{"formula": "I-43d Bi4Ge3O12(100) on I-42m Zr3GeO8(001)", "xc": "r2SCAN+rVV10 with HSE06 band edges", "remark": "this method missed its lab check", "conduction band step from the substrate to the film [eV]": -0.75}
{"formula": "F-43m BeS(110) on P-3m1 CaMg2Bi2(10-11)", "xc": "r2SCAN+rVV10 with HSE06 band edges", "remark": "this method missed its lab check", "conduction band step from the substrate to the film [eV]": -0.26}